DFT results

cubic carbon in Fd3̄m, gallium substitutional (GaC), on 1 of 54 sublattice sites by DFT (PBEsol) => substitution energy E_sub 8.25 eV
Cu2SnP2 in P-3m1 by DFT (r2SCAN) => formation energy -0.01 eV/atom
triclinic Ba₂MnAs₂O₈ in P1̄ by hybrid DFT (HSE06) => a 5.389 Å, length of lattice vector b 5.934 Å, cell parameter along the c axis 7.165 Å
rhombohedral BeCd₂ZnS₄ in R3m, (112̄0) face, film thickness 9.6 Å by vdW-DF2 => calculated band-gap energy 1.81 eV
LiTiIrSi in F-43m, neutral Si vacancy, 64-atom cell by hybrid DFT (HSE06) => calculated largest energy gap near the Fermi level 0.622 eV, calculated HOMO-LUMO energy gap ΔEHL 0.000 eV, total magnetization of the cell 2 μ_B, maximum atom-resolved spin moment 0.176 μ_B
rhombohedral BaAuGa₂ in R3̄m, (112̄0) face, film thickness 4.4 Å by DFT (r2SCAN) => WF 3.46 eV
hexagonal GdCd₂ in P6/mmm, (112̄0) face, film thickness 9.8 Å by hybrid DFT (HSE06) => magnetic moment 2.74 Bohr magnetons per atom
orthorhombic InGaNAs in Pmm2, neutral native gallium interstitial (Gaᵢ), cell size N_atoms = 32 by DFT (r2SCAN) => D(E) averaged from about 0.4 eV below to about 0.4 eV above EF 0.144 states/eV per atom
orthorhombic Sn₂PbCdTe₄ in Cmmm by DFT (PBEsol) => atomic volume 30.3 Å3/atom
rhombohedral yttrium scandate in R3̄, (101̄1) face, film thickness 4.5 Å by DFT (r2SCAN) => CBM depth below vacuum 1.01 eV
Y2CoInGa in Cm by DFT (PBEsol) => atomic volume 21.1 Å3/atom
AgCuSb in I4/mmm, (100) surface, 8.3 Å film by BEEF-vdW => WF 4.54 eV
orthorhombic ordered FrZn₀.₅Cd₀.₅Sb₀.₇₅As₀.₂₅ in Imm2 by DFT (PBEsol) => atomic volume 37.2 Å3/atom
trigonal CoAg in P3m1, (112̄0) face, film thickness 5.4 Å by DFT (PBEsol) => magnetic moment 0.87 Bohr magnetons per atom
tetragonal InSbTe₂ in P4/mmm, neutral antimony vacancy (VSb), 32-atom supercell, referenced to the pure elements by hybrid DFT (HSE06) (remark: doubtful: it includes the strain energy of another functional's geometry) => formation energy -0.43 eV
tetragonal TiAgAl₂ in P4mm, (110) face, film thickness 10.5 Å by hybrid DFT (HSE06) => calculated band-gap energy 0.00 eV
monoclinic Au₃Ag₄Sn₂ in C2/m, (100) face, film thickness 8.9 Å by MVS => WF 4.51 eV
monoclinic Si₇C₅ in Pm, neutral carbon vacancy (VC) (site 5 of 5), cell size N_atoms = 24 by GFN1-xTB (tight binding) => D(E) averaged from about 0.4 eV below to about 0.4 eV above EF 0.216 states/eV per atom
monoclinic SrTlO₂Br in P2₁/m, (010) face, film thickness 4.4 Å by TASK => CBM depth below vacuum 2.28 eV
orthorhombic WSi₂C₃ in Imm2, (010) face, film thickness 14.3 Å by r2SCAN+SOC => D(E) averaged from about 0.2 eV below to about 0.2 eV above EF 0.254 states/eV per atom
rhombohedral MgCd₅S₂Se₄ in R3, substitutional phosphorus impurity at the selenium site (PSe) (next to 3 Cd and 1 Mg), on 1 of 8 sublattice sites by DFT (r2SCAN) => substitution energy E_sub 2.56 eV
trigonal SrSn₂Te₃ in P3̄m1 by GLLB-SC => average electron effective mass 0.20 m_e
monoclinic V₆Mo₂Mn in C2/m, (010) face, film thickness 6.4 Å by DFT (r2SCAN) => mean NN distance 2.486 Å, height difference between the highest and lowest nuclei in the film 4.400 Å, closest atom–atom distance 2.448 Å
tetragonal Nb₂PtPd₉ in P4/mmm, substitutional gold impurity at the palladium site (AuPd) (site 3 of 4), on 1 of 18 sublattice sites by DFT (PBEsol) => D(E) averaged from about 0.4 eV below to about 0.4 eV above EF 0.598 states/eV per atom